r²SCAN+rVV10 gives Ba5 O21 Y8 Zn4(110) [I4/m] a surface energy per unit area of 1.26 J/m^2.

r2SCAN meta-GGA predicts that thorium oxyselenide [P4/nmm] has a bulk modulus B of 125 GPa.

r²SCAN+U gives Fe1 O8 W2 Y1 [P-1] a volumetric mass density of 7.50 g/cc and an energy above the lowest-energy combination of other phases of 5 meV/atom.

r²SCAN+rVV10 gives mercurous azide(100) [P21/c] a surface energy per unit area of 0.23 J/m^2.